Computed values

formula	system	method	remark	δ$_{DW}$ (2ξ of tanh profile) [Å]
180° domain wall on (10-10) in R3c LiNbO$_{3}$	X-type domain wall, biaxial strain -2% (⊥ c)	DFT (PBEsol)	-	1.9
180° domain wall on the (100) plane in tetragonal PbTiO$_{3}$	equibiaxial strain of +1% transverse to the polar axis	DFT (r2SCAN)	the same calculation in r2SCAN+rVV10 missed its lab check	2.3
the 180° domain wall on (10-10) in R3c LiTaO3	the X wall, at +1% biaxial strain across the polar axis	r2SCAN+rVV10	-	2.3
the 180° domain wall on (100) in tetragonal KNbO3	at -3% biaxial strain across the polar axis	r2SCAN+rVV10	this method missed its lab check	2.0
the 180° domain wall on (110) in tetragonal BaTiO3	at -2.5% biaxial strain across the polar axis	DFT (r2SCAN)	the same calculation in r2SCAN+rVV10 missed its lab check	3.0